With hybrid DFT (HSE06), we obtain for B(Si)-Ti(Hf) in zircon-type HfSiO4 (most favourable atomic arrangement for each defect charge) (remark: not checked against measurements) a trace of the relaxation volume tensor for q = -1, E_F at the VBM of -11.3 Å3, a relaxation volume ΔV_rel of the -1 charge state, Fermi energy at the conduction band edge of -15.2 Å3, a biaxial strain coefficient of the formation energy ((001) plane, tensile strain positive) in charge state -1, Fermi energy at the valence-band maximum of 227 meV/%, a minimum ∂E_form/∂ε over orientations, uniaxial tension along [100] with lateral relaxation, charge state -1, Fermi level at E_v of 106 meV/% and a strain coefficient of the formation energy (tension positive) for uniaxial loading along [100] with free lateral relaxation, most positive over orientations, charge -1, Fermi level at E_V of 110 meV/%. With rev-vdW-DF2//r²SCAN+rVV10, we obtain for the etch step (*Si)GeCl3 + *Si-Cl → *Si-*Si + GeCl4(g), where the two that stay were already bonded before the step (GeCl4 leaving, with a neighbour's Cl; once the site has reacted with 2 HCl) on (100)-oriented Si0.5Ge0.5 with a 2×1 surface whose dimer atoms each carry one Cl (Ge site with initial Ge-Cl bond lengths of 2.15, 2.16 and 2.16 Å and Ge-Si of 2.45 Å, cleavage of the 2.45 Å bond, 1.22 nm² surface cell) (remark: r2SCAN+rVV10 missed its lab check on barriers; a higher saddle may lie on the way; includes the strain of a crowded layer; may include the relief of strain in an etched pit; one random arrangement of the alloy; the saddle covers only part of the step) a backward barrier from the surface-bound products of 0.06 eV. Calculations on one He atom in Si30B8O72 model of borosilicate glass with four B for every 15 Si (at one cell's bottleneck, in a ring of 8 Si, 2 B and 10 O atoms, centred 2.48 Å from the nearest atom of the undisturbed glass, closest contact He to O 2.55 Å) with transition-state theory on r²SCAN+rVV10 (remark: not checked against measurements; the glass is a bond-switching model; uncertain by an order of magnitude or more; a real film may be far more permeable) yield a base-10 logarithm of the gas permeability of that cell in mol/(m·s·Pa) at 25 °C in the dilute limit of -14.1, a base-10 logarithm of the gas permeability of that cell in mol/(m·s·Pa) at 200 °C in the dilute limit of -13.5, a base-10 logarithm of the gas permeability of that cell in mol/(m·s·Pa) at 400 °C in the dilute limit of -13.2 and a base-10 logarithm of the gas permeability of that cell in mol/(m·s·Pa) at 900 °C in the dilute limit of -12.8. Calculations on the band of the bend of NH bonded to two Si (the lower in wavenumber of 2 such; one mode per cell) at the reacting site before the step N-H* + SiMe3Cl → N-SiMe2Cl* + CH4 on β-Si3N4(0001) with NH2 and NH coverages of 6.0 and 6.0 nm⁻² (A_cell = 1.5 nm²) with DFT-PBEsol (remark: not checked against measurements; less sure, as it couples to atoms that were held; rough, from few k-points) yield an in-plane IR intensity per cell (x + y) of 11 km/mol. With HSE06 on r²SCAN geometries, we obtain for an Ga atom inserted into amorphous Zn2SiO4 (mean of per-cell minimum-energy sites) (remark: not checked against measurements; a learned potential made the glass; a charge between them is left out, as it didn't stay on the guest) a (+1/+3) thermodynamic transition level above the valence band edge of 2.73 eV. With RPBE + defect scattering theory, we obtain for C(i)-V(Al) in Al5 Mo1 (space group R-3c) (vacancy on the 18e Al site, in a hole beside the vacant site) (remark: not checked against measurements) an average residual resistivity per at.% over crystal directions, dilute limit of 42.9 μΩ cm per at.%. With ωB97M-V//ωB97X-D3(BJ), we obtain for SiClI(CH3)2 + HI → SiClI2CH3 + CH4 (gas-phase protonolysis) (remark: this method missed its lab check on activation energies) a H(TS) − H(separated reactants) at 298 K on the singlet (S = 0) surface of 184.7 kJ/mol. Calculations on a Ga atom (with a share of the trapped electrons; neighbours O at 1.88, 1.89 and 1.93 Å; nearest metal Ga at 2.60 Å; 1.42 Å from the defect) at an O vacancy (charge 0; the missing O was bonded to 3 Ga; nearest metals Ga at 1.4 Å, Ga at 1.7 Å, Ga at 2.4 Å, Ga at 3.5 Å and In at 3.6 Å) in amorphous phase of In-Ga-Zn-O with 1:4:1 cation stoichiometry with DFT (r2SCAN) (remark: not checked against measurements; a learned potential made the glass; with the core hole its sign may differ) yield an initial-state ΔBE(Ga 1s) vs. the Ga mean in the defect-free film of -0.01 eV and a Ga 1s binding energy shift in the initial-state approximation, relative to the same atom without the defect of 0.11 eV. With RPBE//r²SCAN+rVV10, we obtain for the reaction I(g) → I(surface) on TiN(100) surface carrying 11.2 adsorbed iodine atoms per nm², with no adsorbates beforehand (A = 0.71 nm² per surface cell) (remark: not checked against measurements; a rebuilt layer, which a real surface needn't reach) a mean energy change of the reaction on going from zero to this coverage of -1.42 eV. Calculations on Al–(Me-amd) bond cleavage in Al(Me-amd)I2* on Al-terminated Ni2Al3(10-11), giving AlI2* + Me-amd* (Me-amd: N,N'-dimethylacetamidinate) with harmonic transition-state theory on RPBE//rev-vdW-DF2 (remark: an adsorbate has partly split; only an estimate, as no saddle converged) yield a 200 °C forward rate constant, log10(k/s⁻¹) of 1.2, a 300 °C forward rate constant, log10(k/s⁻¹) of 3.5 and a 400 °C forward rate constant, log10(k/s⁻¹) of 5.0. Calculations on SiClF3* → SiClF2* + F* on Si-terminated ZrSi2(021) (c < a < b) with RPBE//rev-vdW-DF2 (remark: not checked against measurements) yield an energy of reaction with all species adsorbed separately of -0.43 eV. With hybrid DFT (HSE06), we obtain for Si on Hf's site in HfO2 (space group Pca21) (net spin 1 μB at charge -1 and 0 μB at charge -2) (remark: such values missed their lab check) a PL band width W(0 K) for hole capture by the -2 state of 0.61 eV. Calculations on the aqueous cleavage of the Si-O bond of Si(OH)2F-OSiH3 (a cluster model of SiO2) by HF (4 further explicit waters, etchant at 1 mol/L, associative path) with PBE0-D3(BJ)/SMD//B3LYP-D4 (remark: this method missed its lab check; in ωB97M-V/SMD it lies below a neighboring minimum, so is no barrier from that side) yield a TS3 free energy vs. free reactants (Si-O bond rupture, 25 °C) of 40.8 kJ/mol. Calculations on InAlP2 (P-4m2) with Si on 6.25% of the P sites (1.4×10²¹ cm⁻³) (ordered alloy, periodic array of neutral dopants, at the undoped r2SCAN lattice, no spin-orbit coupling) with HSE06 on r²SCAN geometries (remark: not checked against measurements; its carriers are neither clearly free nor bound) yield a doping-induced conduction band edge shift (aligned at the host cores) of 0.031 eV, a conduction-band-edge spectral weight after doping of 99 % and a Si share of the CB edge of 1.2 %. Calculations on the band of the Ga-O stretch of O bonded to Ga and Mo (mixed with the Mo-O stretch of O bonded to Ga and Mo; one mode per cell) at the reacting site before the step O-H* + O-MoO2Cl* → (O)2MoO2* + HCl (earlier: MoO2Cl2 binds at O-H and loses Cl as HCl) on amorphous InGaZnO4 with 6.9 OH/nm² (A_cell = 1.2 nm²) with r²SCAN+rVV10 (remark: one small patch, and a learned potential made the glass) yield an average bond length for the stretching mode of 1.831 Å and a k_∥ (Cartesian, interatomic, along the bond) of 12.2 eV/Å². With HSE06-D3//r²SCAN+rVV10, we obtain for SiH2Cl2 on GaN(0001) with 0.75 F per top Ga atom (coverage 0.95 per nm², reacted: split into SiH2Cl (on F and Ga) and Cl (on Ga), 1 Si-Cl bond opened) (remark: not checked against measurements; the slab has an unscreened polarization field; other products may be lower) an adsorption energy with surface reaction, referenced to the gas-phase molecule (exothermic negative) of -1.96 eV.